| crystal | method | result |
|---|---|---|
| Cl\|Si4\|CH3 with 5.5×10¹² electrons per cm² | VASP (PBE, rigid bands) | electric-field-induced change in Eg -1 meV |
| F\|Si3\|CN at +2% strain with 20×10¹² holes per cm² | Our DFT code (LDA, rigid bands) | electric-field-induced change in Eg 12 meV; V_gate -3.89 V; SiO₂-equivalent thickness of the total gate capacitance 1.84 nm |
| Cl\|Si1Ge2Si1\|H at +3% strain with 19×10¹² electrons per cm² | r²SCAN | electric-field-induced change in Eg -24 meV; V_gate 1.11 V; SiO₂-equivalent thickness of the total gate capacitance 1.74 nm |